Computed values

Formula  Symmetry  Case  Functional  Remark  Result
oxygen vacancy in amorphous mixed Ga–Zn oxide, metal ratio Ga:Zn = 2:1  -  independent structural model 6 with 168 atoms  r2SCAN  a learned potential made the glass; not checked against measurements  mean energy over all O sites, relative to the most stable form found (charge +2, each only locally relaxed) 1.64 eV; standard deviation of the energy over all O sites (charge +2, each only locally relaxed) 0.76 eV
interstitial Ni inside the layer in free-standing monolayer InSe  -  -  r²SCAN+rVV10  such values missed their lab check  transition level above valence band (+1/0) 0.62 eV; transition level below conduction band (+1/0) 1.45 eV; transition level relative to the vacuum level (+1/0) -5.65 eV
W-substituted In2O3 (Ia-3, 6.25% of the In sublattice, dopant concentration 1.9×10²¹ cm⁻³)  -  dopants: neutral and periodic, site neighbors: 6 O, lattice: undoped r2SCAN, site symmetry: 2, SOC: off  HSE06 on r²SCAN geometries  not checked against measurements; another form is close in energy, and other methods may prefer it  band velocity relative to the undoped band's (corrected for the array's band folding, at the Fermi surface) 0.98; spectral weight kept by the unfolded band (at the Fermi surface) 90 %; share of the band on W (at the Fermi surface) 5.2 %; share of the band on the replaced atom before doping (at the Fermi surface) 3.2 %
bare Ru(0001)  -  Br atom (bonded to Ti, and to 3 Ru of the surface; one of 2 alike) of intact adsorbed TiBr4, coverage 0.99 per nm²  r²SCAN ΔSCF on r²SCAN+rVV10 geometries  its lab check passed, but had no case like this; partly dissociated, with a bond stretched by over 18%  core-level Br 3d5/2 binding energy (from the Fermi level, calibrated to one measured line) 69.61 eV
a shorted capacitor of wurtzite Al0.67Sc0.33N (0001) between Pt(111) electrodes  -  8 cation planes thick, ordered alloy with zigzag chains of the rarer cation, at -2% biaxial strain, fcc Pt strained to fit the film, abrupt single-domain model  r²SCAN+rVV10  this method missed its lab check; includes any change in the interface's bonding  change in the electron barrier on polarization switching (pointing away from the electrode minus toward it) -0.41 eV; change in the electron barrier on polarization switching (pointing away from the electrode minus toward it, scaled to a thick film) -0.40 eV; effective screening length -0.015 Å
Ni5Al3  Cmmm  0.2 at.% excess Ni, with the a axis shorter than b  PBEsol + transition-state theory with r²SCAN vibrations  the same calculation in r2SCAN missed its lab check on diffusion in compounds; a lower path may exist  Arrhenius activation energy at 300 °C of the net-transport (not tracer) diffusivity of whole formula units (along c) 3.09 eV; log10 of the net-transport (not tracer) diffusivity of whole formula units in cm²/s at 100 °C (along c) -41.6; log10 of the net-transport (not tracer) diffusivity of whole formula units in cm²/s at 300 °C (along c) -27.4; log10 of the net-transport (not tracer) diffusivity of whole formula units in cm²/s at 400 °C (along c) -23.3
cubic diindium trioxide  -  Bi_In center, indium site having 6 oxygen neighbours, mean distance 2.19 Å, excess of spin-up over spin-down worth 0 μB at charge +2 and 1 μB at charge +1, charge +2 relaxed to a metastable form  HSE06  the host also self-traps holes; such energies were too low in their lab check  vertical emission energy if radiative (hole capture at charge +1) 0.73 eV
initially bare Ge(100), with buckled dimers (p(2×2)), after adsorbing 12.5 H per nm²  -  1.28 nm² cell  r²SCAN+rVV10  a rebuilt layer, which a real surface needn't reach; from a provisional projection  mean ICOHP of the intact back bonds to Ge before the modification (surface Ge bonded to 1 H of the added atoms) -4.96 eV; mean ICOHP of the intact back bonds to Ge after the modification (surface Ge bonded to 1 H of the added atoms) -5.23 eV
non-crystalline InGaZnO4  -  H atom (neighbours Ga at 1.60 Å (which has 3 O), In at 2.39 Å (5 O); nearest O at 2.83 and 2.85 Å) at an O vacancy holding two H (charge +2; as one H on metal and a hydroxyl; the missing O was bonded to 1 In, 1 Ga and 1 Zn; nearest metals Ga at 1.8 Å, In at 2.4 Å, Zn at 2.5 Å, Zn at 3.0 Å and Ga at 3.6 Å)  LAK on r²SCAN geometries  such values missed their lab check, which had only other elements; a learned potential made the glass  quadrupole coupling C_Q of ²H 0.069 MHz; field-gradient asymmetry η 0.12
(101) surface of α-cristobalite SiO2 with a single-silanol density of 4.9 nm⁻²  -  N atom (in C7H11HfN; bonded to 2 C and Hf; accepting an H bond from O) of the adsorbed product of the step O-Hf(C5H5)(NMe2)2* + H → O-Hf(C5H5)(NMe2)* + HNMe2 (earlier: HfCp(NMe2)3 binds at O-H and loses NMe2 as HNMe2), 0.61 nm⁻² coverage  r²SCAN+rVV10  the product may have lower forms  shortest bond length N-C 1.46 Å; longest bond length N-C 1.47 Å; bond length N-Hf 2.15 Å; hydrogen-bond length from H to its acceptor (accepted from O) 1.63 Å; height above the adsorbate-free surface's top heavy atom 1.6 Å
wurtzite AlN co-doped with Zn (16.7% of cation sites) and Hf (16.7% of cation sites)  -  (0001) film, -2% biaxial strain, one Al32Zn8Hf8N48 SQS, single-domain  PBEsol  not checked against measurements  piezoelectric constant e33 1.70 C/m²; piezoelectric constant e31 -0.75 C/m²; piezoelectric constant e15 -0.47 C/m²; piezoelectric constant e31,f of a clamped film -1.48 C/m²
gaseous SiFBr2  -  name: dibromofluorosilyl radical  ωB97M-V//ωB97X-D3(BJ)  -  Br 4p share of the orbital emptied by vertical ionization 34 %; Si 3p share of the orbital emptied by vertical ionization 29 %; Si 3s share of the orbital emptied by vertical ionization 26 %; F 2p share of the orbital emptied by vertical ionization 5 %; share of the orbital emptied by vertical ionization that lies outside the free atoms' occupied shells 5 %; root-mean-square radius of the orbital emptied by vertical ionization 1.9 Å
cyclo[C(CH2CH3)(SiCl2)CHCHCHCH]* decomposition to adsorbed ethylcyclopentadienyl and SiCl2* over Si-terminated CoSi2(111)  -  -  harmonic transition-state theory on optB88-vdW//rev-vdW-DF2  the same calculation in rev-vdW-DF2 missed its lab check on barriers  log10 of the forward rate constant in s⁻¹ (200 °C) 7.0; log10 of the forward rate constant in s⁻¹ (300 °C) 8.3; log10 of the forward rate constant in s⁻¹ (400 °C) 9.2; log10 of the backward rate constant in s⁻¹ (300 °C, per site at unit coverages) 4.2
single Rh adatom on bare C54-TiSi2(001)  -  -  rev-vdW-DF2  the same calculation in r2SCAN+rVV10 missed its lab check on barriers; the adatom is metastable, as it's lower once it enters or rearranges the surface; it may sink or react before it hops; the thin slab distorts; the surface is metastable, as it has a lower form  hopping diffusion barrier in the easiest direction 0.525 eV; hopping diffusion barrier in the second easiest direction 0.553 eV
Co(0001) under 3% of biaxial compression  -  -  r²SCAN+rVV10  -  work function 5.2 eV
two-atom system of uncharged I and Hf in free space  -  best candidate found for the electronic ground state  scalar-relativistic r²SCAN  -  energy of the next electron configuration found above the lowest (1.4 Å apart) 0.81 eV; energy of the next electron configuration found above the lowest (1.5 Å apart) 0.77 eV; energy of the next electron configuration found above the lowest (1.6 Å apart) 0.11 eV; energy of the next electron configuration found above the lowest (1.8 Å apart) 0.40 eV; energy of the next electron configuration found above the lowest (2 Å apart) 0.55 eV; energy of the next electron configuration found above the lowest (2.2 Å apart) 0.51 eV